- LaYV2O8 (I-4), -3% biaxial strain in the (100) plane: r2SCAN static dielectric constant 16.6
- tetragonal NaBaSF (P4/nmm), +2.4% uniaxial deformation along [001]: PBEsol static dielectric constant 12.1
- rhombohedral Ba2NF (R-3m): r2SCAN (remark: doubtful) static dielectric constant 140.2
- SrCaI4 (Cmmm): r2SCAN static dielectric constant 7.0
- CaO3 (Aea2): PBEsol static dielectric constant 9.6
- BaScAgS2Se (Cmcm), at 1 GPa: PBEsol (remark: doubtful) static dielectric constant 25.1
- rhombohedral HgBe3S3Se (R3m): r2SCAN static dielectric constant 10.5
- cubic potassium silver tin selenide (KAg3SnSe4) (P-43m): PBEsol (remark: doubtful) static dielectric constant 11.3
- Mg2ZrSO3 (Cm): r2SCAN static dielectric constant 17.8
- β-Ga2O3 (C2/m), -1.5% biaxial strain in the (010) plane: PBEsol static dielectric constant 11.8 [lab value: unstrained Ga2O3 (β, monoclinic, C2/m): static permittivity = 10]
- Al4P3As (P3m1): PBEsol+D3(BJ) static dielectric constant 10.7
- monoclinic aluminum telluride (Al2Te3) (Cc), external pressure of 2 GPa: PBEsol (remark: doubtful) static dielectric constant 11.9